Relaxed structures from a DFT study of Si substituting for Mo at the coincidence interface of tetragonal MoSi2(110) with Ti-terminated TiN(111)

They can include metastable forms and reference structures, such as a clean host or a free molecule. Learned potentials proposed many of the starting structures, and made any amorphous part.

A slab (Mo23N27Si49Ti36, net moment 3.8 μB), relaxed in r2SCAN with the first 30 atoms held:
135
Lattice="9.0347 0 0 4.4959 7.8367 0 0 0 33.79" pbc="T T F"
N 1.582 0.814 12.535
N 4.575 0.823 12.461
N 7.62 0.825 12.458
N 3.077 3.426 12.525
N 6.094 3.425 12.522
N 9.102 3.429 12.535
N 4.577 6.044 12.522
N 7.598 6.045 12.522
N 10.599 6.021 12.461
Ti 10.594 7.78 13.434
Ti 4.599 2.537 13.63
Ti 3.063 5.188 13.63
Ti 7.581 2.528 13.669
Ti 6.103 5.179 13.734
Ti 9.111 5.2 13.676
Ti 4.539 7.78 13.669
Ti 7.618 7.778 13.676
Ti 1.567 2.552 13.761
Si 3.794 1.313 15.881
Si 8.425 1.291 15.889
Si 6.064 2.585 15.906
Si 10.635 5.1 15.881
Si 3.833 6.436 15.906
Si 8.305 6.454 15.917
Mo 3.84 3.868 16.049
Mo 8.342 3.867 16.03
Mo 6.08 7.774 16.03
Mo 10.596 7.781 15.954
Si 1.594 2.567 16.229
Si 6.069 5.159 16.208
Si 9.107 3.434 4.63
Ti 1.553 2.574 6.484
Ti 4.592 2.561 6.511
Ti 7.63 2.577 6.487
Ti 9.101 5.138 6.488
Ti 3.077 5.167 6.49
Ti 6.094 5.169 6.489
Ti 4.58 7.785 6.49
Ti 7.587 7.782 6.511
Ti 10.598 7.784 6.511
N 3.096 1.681 7.609
N 6.086 1.682 7.605
N 9.113 1.683 7.617
N 4.586 4.305 7.604
N 7.593 4.302 7.619
N 10.613 4.3 7.618
N 6.08 6.909 7.605
N 9.093 6.925 7.607
N 12.113 6.909 7.598
Ti 1.588 0.816 8.829
Ti 4.592 0.818 8.805
Ti 7.603 0.819 8.807
Ti 3.083 3.423 8.824
Ti 6.091 3.424 8.822
Ti 9.105 3.429 8.831
Ti 4.581 6.04 8.812
Ti 7.593 6.044 8.823
Ti 10.599 6.043 8.806
N 10.599 7.781 10.046
N 1.578 2.555 10.076
N 4.58 2.567 10.068
N 7.608 2.564 10.069
N 3.076 5.158 10.061
N 6.092 5.171 10.081
N 9.097 5.162 10.068
N 4.586 7.789 10.063
N 7.574 7.784 10.068
Ti 3.087 1.688 11.317
Ti 6.101 1.704 11.271
Ti 9.104 1.684 11.321
Ti 4.594 4.307 11.333
Ti 7.589 4.3 11.349
Ti 10.608 4.299 11.314
Ti 6.079 6.904 11.348
Ti 9.075 6.9 11.272
Ti 12.124 6.906 11.27
Si 2.709 0.593 18.235
Si 7.218 0.591 18.183
Mo 4.968 1.898 18.226
Si 7.224 3.209 18.236
Si 9.471 4.516 18.235
Mo 11.727 5.826 18.226
Si 4.953 7.131 18.236
Si 9.48 7.134 18.186
Mo 9.467 1.894 18.266
Si 2.727 3.223 18.307
Si 4.937 4.503 18.296
Mo 7.229 5.831 18.264
Si 3.854 1.251 20.502
Si 8.357 1.251 20.521
Si 1.558 2.546 20.527
Si 6.082 2.543 20.499
Mo 3.832 3.863 20.521
Mo 8.35 3.857 20.506
Si 6.104 5.179 20.528
Si 10.612 5.181 20.502
Si 3.807 6.472 20.499
Si 8.335 6.471 20.52
Mo 6.075 7.784 20.507
Mo 10.594 7.779 20.502
Si 2.704 0.586 22.768
Si 7.21 0.587 22.77
Mo 4.964 1.903 22.766
Mo 9.48 1.901 22.785
Si 2.714 3.215 22.78
Si 7.226 3.218 22.767
Si 4.96 4.516 22.8
Si 9.463 4.515 22.768
Mo 7.215 5.822 22.759
Mo 11.731 5.82 22.766
Si 4.962 7.127 22.768
Si 9.472 7.129 22.788
Si 3.851 1.257 25.042
Si 6.079 2.547 25.042
Mo 3.85 3.873 25.031
Mo 8.345 3.865 25.011
Si 10.616 5.175 25.042
Si 3.809 6.466 25.042
Mo 6.08 7.776 25.011
Mo 10.575 7.768 25.028
Si 8.364 1.255 25.062
Si 1.564 2.549 25.063
Si 6.132 5.195 25.108
Si 8.296 6.448 25.105
Si 2.675 0.604 27.248
Mo 4.965 1.902 27.192
Mo 9.481 1.902 27.196
Si 7.254 3.201 27.248
Si 9.465 4.481 27.247
Mo 11.73 5.821 27.192
Si 4.961 7.161 27.248
Si 7.183 0.571 27.314
Si 2.746 3.234 27.315
Si 4.932 4.5 27.295
Si 9.494 7.142 27.294
